According to r2SCAN meta-GGA, orthorhombic Sc₂Fe₅C₄ (space group Fmmm) has an imaginary part of the dielectric constant due to interband transitions at 3 eV of 15 and an imaginary part of the dielectric constant due to interband transitions at 5 eV of 9.8.
At the r2SCAN+U level, rhombohedral KNi₃(CO₃)₄ (space group R32) shows a computed insulating-spin bandgap of 4.01 eV.
According to r2SCAN meta-GGA, cubic ScPt₂In (space group Fm3̄m) has a cell volume per atom of 17.5 Å3/atom.
At the r2SCAN meta-GGA level, triclinic Cs₂U₃O₈(TeO₃)₂ (space group P1̄) shows a computed smallest direct gap of 2.28 eV and a computed band gap including spin-orbit coupling of 1.90 eV.